Calculated properties

According to RPBE, the (001) facet of Pd₁₂P₁₁S₁₃ (P1) (slab: large) has a ΔE_H (RPBE) of -0.65 eV, a ΔE_S (RPBE) of 0.55 eV and a RPBE adsorption energy difference E_ads(H) − E_ads(S) of -1.20 eV. According to HSE06, Nb2F5 (Im-3m) has a calculated direct band gap of 1.84 eV. At the the study of adsorption in BEEF-vdW (on RPBE's structures) level, the (0001) surface of Ti8P9 (P-3m1) (slab: large) shows a σ_BEEF-vdW(ΔE_ads(O)) of 0.11 eV, a BEEF-vdW uncertainty in the adsorption energy of CH₃ of 0.12 eV and a standard deviation of E_ads(O) − E_ads(CH₃) over the BEEF-vdW ensemble of 0.17 eV. According to r²SCAN+rVV10, the (100) facet of Ba₂GaGeN (P2₁/m) has an E_surf of 0.5 J m⁻². At the r2SCAN level, yttrium hafnium nitride (Y₃HfN₄) (Cmmm) shows a net magnetic moment μ of 0.0 μB per atom. According to r2SCAN, magnesium zinc oxide (Mg₅Zn₂O₇) (Pmmn) has a V/N of 9 Å3/atom. At the r2SCAN level, the (011) surface of Li2Nd2Ge3 (Cmcm) shows an E_surf of 1.0 J m⁻². At the HSEsol level, CsNO₃ (R3m) shows a calculated direct band gap of 5.36 eV, a calculated fundamental gap including spin–orbit effects of 5.36 eV, a density ρ of 3.16 g/cm3 and an E_hull (compound itself excluded from the hull) of -156 meV per atom. When CsNO3 (P31) is measured, the density is 3.7 g/cm³ (298 K).